Computed values

An O atom (bonded to 2 In, 1 Ga and 1 Zn; 2.77 Å from the defect) at interstitial H (charge -1; as H on metal; nearest metals In at 1.7 Å, Zn at 2.5 Å, Ga at 2.7 Å, Ga at 2.7 Å and Ga at 3.6 Å) in amorphous phase of InGaZnO$_{4}$ (3 K/ps quench) was studied in HSE06 on r²SCAN geometries (remark: such values missed their lab check; a learned potential made the glass; usually not the lowest form at this charge; includes a lasting rearrangement of the glass), where its quadrupole coupling C_Q of ¹⁷O equals 1.07 MHz.